Simulation summary

Formula	Case	Functional	Remark	Result
methyl-functionalized amorphous SiO₂ (model of SiOCH) with 2.8 Si-CH₃/nm² and 1.4 OH/nm²	bis(N,N'-diisopropylacetamidinato)manganese adsorbed on a full inhibitor layer of (dimethylamino)trimethylsilane (bound by SiMe3(NMe2) + H* → SiC3H9* + C2H7N; 0.7 per nm²), 1.45 nm² cell	transition-state theory on r2SCAN+rVV10	not checked against measurements; one patch of a glass that a learned potential made; the slab may have a lower form; with estimated vibrations	Arrhenius desorption activation energy of the intact molecule at 250 °C 0.86 eV; log10 of the pre-exponential factor for molecular desorption in s⁻¹ at 250 °C 20.0; lg(k_des/s⁻¹), molecular desorption, T = 150 °C 9.7; lg(k_des/s⁻¹), molecular desorption, T = 250 °C 11.7; lg(k_des/s⁻¹), molecular desorption, T = 350 °C 13.0
Ge(100)-2×1:H, with a single H on every dimer atom	reaction Ge-H* + MoO2Cl2 → Ge-MoO2Cl* + HCl, 1.28 nm² cell	optB88-vdW//r2SCAN+rVV10	r2SCAN+rVV10 missed its lab check on barriers	reaction barrier from the adsorbed state 1.11 eV; apparent barrier (transition state vs. separated reactants) 0.58 eV
AlN(0001), with NH2 on three in four of the top Al atoms and NH3 on the rest, carrying the product of N-H* + MoO2Br2 → N-MoO2Br* + HBr	H2 adsorbed, 1.00 nm² cell	transition-state theory on optB88-vdW//r2SCAN+rVV10	not checked against measurements; the polar slab has an unscreened field; the precursor's own reaction is doubtful	Arrhenius desorption activation energy of the intact molecule at 250 °C 0.02 eV; lg(k_des/s⁻¹), molecular desorption, T = 150 °C 12.4; lg(k_des/s⁻¹), molecular desorption, T = 250 °C 12.5; lg(k_des/s⁻¹), molecular desorption, T = 350 °C 12.5; lg(k_des/s⁻¹), molecular desorption, T = 450 °C 12.5
4H-SiC(0001), with one H on each top Si atom	reaction Si-H* + Ru(tmm)(CO)3 → Si-Ru(CO)3(tmm·H)* (Ru(tmm)(CO)3 = tricarbonyl(trimethylenemethane)ruthenium), 0.98 nm² cell	r2SCAN+rVV10	not checked against measurements; on the hexagonally stacked one of this polytype's two terraces	energy change of reaction from isolated reactants to adsorbed products -0.01 eV
bare (110) face of molybdenum	reaction [C8H17O3P]H* + MoO2Cl2 → [C8H17O3P]MoOCl2(OH)* at a full inhibitor layer of octylphosphonic acid (bound by OctPO3H2 → PC8H18O3* + ½ H2; 5.9 per nm²), less one molecule per cell,, 1.54 nm² cell	rev-vdW-DF2//r2SCAN+rVV10	not checked against measurements; other bonds change too; the reference layer relaxed to a lower form	energy change of reaction from isolated reactants to adsorbed products -0.23 eV
clean TiN(100) surface	reaction MoO2Cl2 → MoO2Cl* + Cl* at a full inhibitor layer of 1,3-diisopropylimidazol-2-ylidene (bound by IiPr → C9H15N2* + ½ H2; 1.7 per nm²), less one molecule per cell,, 1.78 nm² cell	r2SCAN+rVV10	its electronic state is in doubt	transition-state Mo–Cl distance (reacting atoms) 3.91 angstrom; transition-state Cl–Ti distance (reacting atoms) 2.80 angstrom
bare (111) face of copper	reaction Ru(EtCp)2 → C14H17Ru* + H* (by C-H scission; Ru(EtCp)2 = bis(ethylcyclopentadienyl)ruthenium) at a full inhibitor layer of p-toluidine (bound by toluidine → C7H8N* + ½ H2; 4.0 per nm²), less one molecule per cell,, 1.48 nm² cell	optB88-vdW//r2SCAN+rVV10	not checked against measurements; an unconfirmed saddle; the inhibitors move aside, over an unknown barrier	apparent barrier (transition state vs. separated reactants) 0.13 eV; reaction barrier from the adsorbed state 1.16 eV; change in transition-state energy due to the inhibitor (inhibited − uninhibited, most favorable site on each) -0.04 eV
wurtzite-structure (B4) CoO(0001) with 5.7 bridging OH per nm², standing in for the native oxide of cobalt	reaction O-[C6H11]* + Hf(NMe2)4 → O-Hf(NMe2)3* + [C6H11]NMe2* (Hf(NMe2)4 = tetrakis(dimethylamido)hafnium) at a full inhibitor layer of 3-hexyne (bound by hexyne + H* → C6H11*; 2.8 per nm²), less one molecule per cell,, 1.40 nm² cell	rev-vdW-DF2//r2SCAN+rVV10	not checked against measurements; an unconfirmed saddle; this method nearly closes the oxide's gap	apparent barrier (transition state vs. separated reactants) 0.74 eV; reaction barrier from the adsorbed state 1.53 eV
disordered RuO2 layer on Ru(0001), with 3.8 OH per nm² (a model of ruthenium's native oxide)	reaction MoCl5 → MoCl4* + Cl* at a full inhibitor layer of aniline (bound by aniline + OH* → C6H6N* + H2O; 3.8 per nm²), less one molecule per cell,, 1.57 nm² cell	rev-vdW-DF2//r2SCAN+rVV10	not checked against measurements; its electronic state is in doubt; one patch of a glass that a learned potential made	energy change of reaction from isolated reactants to adsorbed products -2.51 eV
Si0.5Ge0.5(100)-(2×1), with one H on each dimer atom	reaction MoOCl4 → MoCl4* + O*, 1.22 nm² cell, gas at 10 Pa	transition-state theory on HSE06-D3(BJ)//r2SCAN+rVV10	r2SCAN+rVV10 missed its lab check on sticking probabilities; a higher saddle may lie on the way; an electron probably moves on adsorption; its electronic state is in doubt; one random arrangement of the alloy; other bonds change too; the product can fall back, so it assumes a further step that takes 1 s; with estimated vibrations	log10 of net reaction events per site per second at 150 °C, disregarding competing reactions 2.1; log10 of net reaction events per site per second at 250 °C, disregarding competing reactions 1.9; log10 of net reaction events per site per second at 350 °C, disregarding competing reactions 1.7; log10 of net reaction events per site per second at 450 °C, disregarding competing reactions 1.5
bare C54 TiSi₂(001) surface	reaction Hf(NMe2)4 → Hf(NMe2)3* + NMe2* (Hf(NMe2)4 = tetrakis(dimethylamido)hafnium) at a full inhibitor layer of (dimethylamino)trimethylsilane (bound by SiMe3(NMe2) → SiC3H9* + C2H6N*; 1.3 per nm²), less one molecule per cell,, 1.57 nm² cell, gas at 10 Pa	transition-state theory on rev-vdW-DF2//r2SCAN+rVV10	not checked against measurements; the product can fall back, so it assumes a further step that takes 1 s; the slab has a lower form; with estimated vibrations	log10 of net reaction events per site per second at 150 °C, disregarding competing reactions -0.3; log10 of net reaction events per site per second at 250 °C, disregarding competing reactions 0.0; log10 of net reaction events per site per second at 350 °C, disregarding competing reactions 0.2
a-TiO₂ with a surface OH coverage of 4.1 per nm²	reaction O-H* + Mo(C6H6)2 → O-Mo(C6H6)(C6H6·H)*, 1.46 nm² cell, gas at 10 Pa	transition-state theory on HSE06-D3(BJ)//r2SCAN+rVV10	r2SCAN+rVV10 missed its lab check on sticking probabilities; a lower path may exist; a structure isn't fully relaxed; an electron probably moves on adsorption; one patch of a glass that a learned potential made; the adsorbed molecule is an ion; the path was followed in a higher electronic state; the product can fall back, so it assumes a further step that takes 1 s; with estimated vibrations	log10 of net reaction events per site per second at 150 °C, disregarding competing reactions -4.4; log10 of net reaction events per site per second at 250 °C, disregarding competing reactions -3.2; log10 of net reaction events per site per second at 350 °C, disregarding competing reactions -4.6; log10 of net reaction events per site per second at 450 °C, disregarding competing reactions -5.7
bare (110) face of tungsten	bis(acetylacetonato)dioxomolybdenum adsorbed on a full inhibitor layer of butanethiol (bound by BuSH → C4H9S* + ½ H2; 6.1 per nm²), less one molecule per cell,, 1.48 nm² cell	optB88-vdW//r2SCAN+rVV10	not checked against measurements; the reference layer relaxed to a lower form	energy change on adsorption of the intact molecule (negative if bound) -1.14 eV
bare (0001) face of ruthenium	bis(ethylcyclopentadienyl)ruthenium adsorbed on a full inhibitor layer of chlorotrimethylsilane (bound by SiMe3Cl → SiC3H8Cl* + ½ H2; 2.5 per nm²), 1.57 nm² cell	r2SCAN+rVV10	not checked against measurements	energy change on adsorption of the intact molecule (negative if bound) -0.66 eV
a-HfO₂ with a surface OH coverage of 6.7 per nm²	reaction O-[C6H12BO2]* + HfCl4 → O-HfCl3* + [C6H12BO2]Cl at a full inhibitor layer of pinacolborane (bound by HBpin + H* → BC6H12O2* + H2; 3.3 per nm²), less one molecule per cell,, 1.19 nm² cell, gas at 10 Pa	transition-state theory on HSE06-D3(BJ)//r2SCAN+rVV10	not checked against measurements; one patch of a glass that a learned potential made; with estimated vibrations	log k (base 10, k in s⁻¹) for the surface reaction from the adsorbed state at 250 °C 1.3
amorphous Si3N4 with 4.3 NH2 and 4.3 NH per nm²	Si(NCO)4 adsorbed, 1.16 nm² cell	HSE06-D3(BJ)//r2SCAN+rVV10	not checked against measurements; one patch of a glass that a learned potential made; the slab has a lower form	energy change on adsorption of the intact molecule (negative if bound) -1.08 eV
Mo native oxide, modeled as a-MoO₃ with 4.1 OH/nm²	reaction Ru(tmm)(CO)3 → Ru(tmm)(CO)2* + CO (Ru(tmm)(CO)3 = tricarbonyl(trimethylenemethane)ruthenium), 1.46 nm² cell	optB88-vdW//r2SCAN+rVV10	r2SCAN+rVV10 missed its lab check on barriers; an approximate top, which may be no true saddle; its electronic state is in doubt; one patch of a glass that a learned potential made	reaction barrier from the adsorbed state 1.40 eV; apparent barrier (transition state vs. separated reactants) 0.48 eV
bare (111) face of rhodium	reaction MoO2Cl2 → MoO2Cl* + Cl* at a full inhibitor layer of aniline (bound by aniline → C6H6N* + ½ H2; 3.0 per nm²), 0.99 nm² cell	r2SCAN+rVV10	r2SCAN+rVV10's magnetism here may be an artefact	net Bader charge of the reacting Rh atom at the TS 0.22 e; net Bader charge of the reacting Mo atom at the TS 2.46 e; net Bader charge of the reacting Cl atom at the TS -0.59 e
Si(110), with one H on each top Si atom	reaction Si-H* + MoCl5 → Si-MoCl4* + HCl, 1.25 nm² cell	HSE06-D3(BJ)//r2SCAN+rVV10	not checked against measurements	energy change of reaction from isolated reactants to adsorbed products 0.11 eV; reaction energy between isolated reactants and isolated products 0.32 eV; energy of the separated products relative to the separated reactants, with surface annealing 0.04 eV; ΔE_des (gaseous product) 0.21 eV
bare Cu(111) versus amorphous TiO2 with 4.1 OH per nm²	initial uptake of tetraisopropoxohafnium with no inhibitor, precursor at 10 Pa	transition-state theory on r2SCAN+rVV10 (no better than guessing on published processes)	this method missed its lab check on sticking probabilities; first steps on ideal surfaces, not a film's selectivity; one patch of a glass that a learned potential made; this approach missed its lab check on selectivity; uptake on Cu(111) may be too high; uptake on TiO2 may be too high	log10 of the uptake selectivity for Cu(111) over TiO₂ (ratio of rates) at 350 °C 0.0
amorphous WO3 with 4.1 OH per nm² (a model of tungsten's native oxide), carrying the product of Mo(PhEt)2 → Mo(PhEt)* + PhEt	reaction Mo(PhEt)* + H2 → MoH(PhEt·H)*, 1.46 nm² cell, gas at 10 Pa	transition-state theory on rev-vdW-DF2//r2SCAN+rVV10	not checked against measurements; a higher saddle may lie on the way; a lower path may exist; one patch of a glass that a learned potential made; the precursor's own reaction is doubtful; with estimated vibrations	log k (base 10, k in s⁻¹) for the surface reaction from the adsorbed state at 250 °C 8.0
a-Al₂O₃ with a surface OH coverage of 7.2 per nm²	reaction O-H* + MoO2(acac)2 → O-MoO2(acac)* + Hacac (MoO2(acac)2 = bis(acetylacetonato)dioxomolybdenum) at a full inhibitor layer of (dimethylamino)trimethylsilane (bound by SiMe3(NMe2) + H* → SiC3H9* + C2H7N; 2.7 per nm²), less one molecule per cell,, 1.11 nm² cell	optB88-vdW//r2SCAN+rVV10	not checked against measurements; crowded by its periodic images; one patch of a glass that a learned potential made; the slab has a lower form	reaction barrier from the adsorbed state 0.93 eV
bare cubic TaN(100), distorted	reaction butanal → C4H7O* + H* (by C-H scission, on the surface's metal atoms), 1.54 nm² cell, gas at 10 Pa	transition-state theory on optB88-vdW//r2SCAN+rVV10	r2SCAN+rVV10 missed its lab check on sticking probabilities; a bond of the adsorbed molecule is much longer than in the gas; a lower path may exist; a structure isn't fully relaxed; its electronic state is in doubt; the ideal slab's distortion is peculiar to this cell; with estimated vibrations	Arrhenius E_a of the reaction from the adsorbed state at 250 °C 1.18 eV; log k (base 10, k in s⁻¹) for the surface reaction from the adsorbed state at 250 °C 3.0